Computed values

r²SCAN run on Co₃LiGeO₈ (R-3m, no. 166) finished: formation energy = -1.44 eV/atom
r²SCAN+rVV10 run on Bi₂NiBa₇ (Cmc2₁, no. 36) finished: formation energy = -0.54 eV/atom